First-principles data

According to rev-vdW-DF2//r²SCAN+rVV10, the reaction Zr* + 4 F* + SiBr4(g) → Zr vacancy + ZrF3Br(g) + SiFBr3(g) at a top Zr atom (originally bonded to already come out onto the surface, 6.4 Å from its site, and has 6 F) on fluorinated m-ZrO2(-111) with 18.0 F/nm² (on a reconstructed surface, cell area 1.33 nm²) (remark: r2SCAN+rVV10 missed its lab check on which materials etch; the surface has many rebuilt forms, and lower ones may exist; the surface is metastable, as it has a lower form) has a ΔE_overall per atom removed of 1.76 eV.
At the LDA level, monoclinic (P21/c) ZrO2 with La on 3.12% of the cation sites, Ga on 3.12% of the cation sites and compensating vacancies on 1.56% of the O sites (stress-free, one quasi-random Zr30LaGaO63 cell) (remark: not checked against measurements) shows a ΔE vs. Pca2_1 of -19.9 meV per formula unit.
At the B2GP-PLYP-D3(BJ)//ωB97X-D3(BJ) level, the gas-phase ion-pair formation e⁻ + InMe2(CH2SiMe3) → InMe2⁺ + CH2SiMe3⁻ + e⁻ (remark: not checked against measurements) shows a thermodynamic threshold (T = 0 K) of 7.78 eV.
According to HSE06, monoclinic (P21/c) HfO2 with Al on 12.5% of the cation sites and compensating vacancies on 3.12% of the O sites, with the dopants clustered on neighbouring sites (supercell of Hf28Al4O62, σij = 0 for all components) has a mean static k value at fixed strain of 17.0, a smallest eigenvalue of the static εr tensor at zero strain change of 14.9, an intermediate principal clamped static permittivity ε^S of 16.4 and a largest principal static dielectric constant at fixed strain of 19.5.
At the harmonic transition-state theory on optB88-vdW//rev-vdW-DF2 level, the reaction Ru(CH3CH)* → Ru* + CH3CH* on Ru(0001) (remark: the same calculation in rev-vdW-DF2 missed its lab check on barriers) shows a log10 of the forward rate constant in s⁻¹ at 200 °C of 9.2, a log10 of the forward rate constant in s⁻¹ at 300 °C of 9.8, a log10 of the forward rate constant in s⁻¹ at 400 °C of 10.3 and a log₁₀(k_−1/s⁻¹), reverse step, per site with θ = 1 for each reacting adsorbate, T = 300 °C of 8.4.
According to r²SCAN+rVV10 + harmonic transition-state theory on rescaled r²SCAN geometries and vibrations, migration of the oxygen interstitial in tetragonal Al3Ru2 [#139] (direction of maximum diffusivity, lying in (001), in 1 bar H2O + 1 bar H2, extrapolated from the dilute limit ignoring compound formation) (remark: not checked against measurements) has a base-10 logarithm of the permeability in atoms per meter per second at 100 °C of 1.9, a base-10 logarithm of the permeability in atoms per meter per second at 400 °C of 10.2 and a base-10 logarithm of the permeability in atoms per meter per second at 800 °C of 14.1.
According to r²SCAN+rVV10, GaMe3 adsorbed on fluorinated rutile TiO2(110), with 5.2 terminal F and 5.2 bridging F per nm² (molecular adsorbate, areal density 0.87 nm⁻²) (remark: the gap nearly closes, so it's sensitive to the cell and method; the surface is metastable, as it has a lower form; at best metastable, as a reacted form is lower in r2SCAN+rVV10) has a Q_Bader(adsorbate), net of 0.18 e and a VL shift upon adsorption of -0.51 eV.
According to TASK on r²SCAN geometries, the P-4m2 phase of Si3Ge in which indium substitutes for 4.17% of the silicon atoms (1.5×10²¹ dopants per cm³) (ordered alloy, periodic array of neutral dopants, site beside 2 Si and 2 Ge, at the undoped r2SCAN lattice, site symmetry mm2, no spin-orbit coupling) (remark: the same calculation in HSE06 missed its lab check; another form is close in energy, and other methods may prefer it) has a conductivity effective mass along c for the undoped host with rigid bands at the same hole concentration of 0.344 mₑ and a hole optical effective mass perpendicular to c from the rigid bands of the pristine host at equal carrier density of 0.343 mₑ.